Q: What does LDA give for LaPd<sub>4</sub>AlIn (space group #119) (remark: doubtful: it includes the strain energy of another functional's geometry)?
A: The formation energy is -0.74 eV/atom.